GGA-PBEsol predicts that ordered In0.5Al0.5P0.5Sb0.5 (Pmm2) (using the InGaPSb cell parameters) has a lowest optical phonon frequency at Γ (imaginary shown as negative) of 30.28 cm⁻¹. GFN1-xTB (tight binding) gives Al5P2As3 (I-4m2) a lowest optical phonon frequency at Γ (imaginary shown as negative) of 53.72 cm⁻¹.